First-principles data

Task: estimate the hybrid DFT (HSE06) result for a Co dopant on a Hf site in monoclinic hafnium oxide (charge 0, spin 5/2, about C1 symmetry, nucleus: Co with 6 O at 1.85 to 2.14 Å, part of the defect and with the most spin) (remark: transition-metal guests' couplings missed their lab check; a lower, rearranged state exists; the orbital term is left out, and may be large).
Answer: one-third of the trace of the ⁵⁹Co hyperfine tensor -134 MHz and ⁵⁹Co dipolar hyperfine term A$_{dip}$ (A$_{∥}$ = A$_{iso}$ + 2A_dip) 36.0 MHz